Calculated properties

- WNb (Cmme): DFT (PBEsol) a-axis lattice constant 3.191 Å, b 4.538 Å, unit cell dimension c 9.102 Å, theoretical density 13.95 g/cc, mean distance to the closest neighbouring atom 2.734 Å, shortest interatomic distance d_min 2.695 Å
- ZnLi, slab cut parallel to the (111) plane, roughly 14 Å in thickness, outermost Zn sites occupied by Al: DFT (PBEsol) E_vac − EF 4.3 eV
- Ta3Ge4Si2(001) (C2), film 13.4 angstroms in thickness: DFT (PBEsol) E_vac − EF 4.4 eV
- In4CuAg (Cmme): PET-OMat-S (machine-learned potential) (remark: doubtful: it relaxed to a cell whose proportions differ from the given one's by over 8%; without LO-TO splitting) maximum zone-center phonon frequency (no LO-TO splitting) 156 1/cm
- CoFeCeGe2 (I-4m2): DFT (PBEsol) volume per atom 16 Å3/atom
- Sc3Al2N5 (Immm): DFT (PBE) (remark: without LO-TO splitting) maximum zone-center phonon frequency (no LO-TO splitting) 692 1/cm
- Li2TaNbO6 (R3), W substituting for Ta, 1 in 4: DFT-LDA (remark: doubtful) total magnetic moment per cell 0.329 μB, maximum atom-resolved spin moment 0.132 μB
- Al4Mg(001) (C2/m), film 18.7 angstroms in thickness: DFT (PBEsol) E_vac − EF 4.3 eV
- chalcopyrite AlAgS2, Co_Ag, sublattice concentration 1/8: DFT (PBEsol) a-axis lattice constant 5.570 Å, unit cell dimension c 10.45 Å, average distance from the impurity site to the 4 nearest atoms 2.281 Å, ΔV/V (per-atom volumes) -2.068 %
- TiTlCsF6 (P3m1): WC (remark: doubtful) electron effective mass m* 7.25 m0
- Al2SnO4 (Ama2): DFT (r2SCAN) (remark: doubtful) electron effective mass m* 0.87 m0
- 1T-HfSe2: PBE+D3(BJ) (remark: doubtful: the gap is so narrow that the bands may be inverted) electron effective mass m* 0.40 m0
- hcp Sr (P63/mmc): DFT (r2SCAN) density of states within about 0.4 eV of the Fermi energy 1.325 states/eV per atom
- MoW2(010) (Fmmm), film 8.9 angstroms in thickness: DFT (PBEsol) E_vac − EF 4.9 eV
- Mg3H4O5 (P-3m1), neutral V_H (site 1 of 2), 48-atom supercell: rev-vdW-DF2 mean radial displacement of the defect's first coordination shell (positive outward) 0.068 Å, maximum host-atom displacement 0.364 Å
- AlGa4N3P2 (R3m): DFT (PBEsol) density of states within about 0.4 eV of the Fermi energy 0.060 states/eV per atom
- Ga2SeS (P-6m2), Br substituting for S, 12.5% Br: DFT (r2SCAN) (remark: doubtful: the moment doesn't fit the electron count, so bands are partly filled on this k-mesh) total magnetic moment per cell 0.778 μB, maximum atom-resolved spin moment 0.046 μB
- zinc-blende GaSb(110) (F-43m), film 17.1 angstroms in thickness: hybrid DFT (HSE06) electron affinity 3.7 eV [measured: electron affinity = 4.06 eV (single crystal, (110) face, photoelectric threshold minus gap)]
- SnZrHfS6 (P3m1), La_Zr, sublattice concentration 1/4: PBE+D3(BJ) energy of substitution 1.3 eV
- ZnNiLa(10-10) (P-62m), film 18.9 angstroms in thickness: DFT (PBE) mean distance to the closest neighbouring atom 2.731 Å, slab thickness d between the centres of the outermost atoms 17.53 Å, shortest interatomic distance d_min 2.550 Å
- LiHg3(0001) (P63/mmc), film 9.6 angstroms in thickness: SevenNet-0 (machine-learned potential) surface formation energy 0.2 J m-2
- Cu4SrAs2(10-10) (R-3m), film 4.9 angstroms in thickness: DFT (r2SCAN) E_vac − EF 4.0 eV
- TaSnSe4 (P2/m), neutral Sn interstitial, 24-atom cell, from the pure elements: MACE-MPA-0 (machine-learned potential) (remark: doubtful: it includes the strain energy of another functional's geometry) energy of formation 0.9 eV
- hexagonal WC (P-6m2), O substituting for C, 1 in 18: DFT (r2SCAN) energy of substitution -1.8 eV